Simulation summary

When orthorhombic C3MnSc3 (space group Cmcm, orthorhombic) (partner: Cu(111), face: (0 1 0)) is calculated with a learned potential, on a structure that it relaxed and DFT didn't, the MLIP work of adhesion W_ad with Cu(111) (MLIP-relaxed structure, no DFT relaxation) is 2.24 J m-2, the wetting ratio W_ad/2γ with Cu(111) (ML potential at its own optimized geometry, not DFT-optimized) is 0.627 and the interface energy with Cu(111) from a machine-learned potential (structure relaxed with that potential, not DFT) is 1.19 J m-2.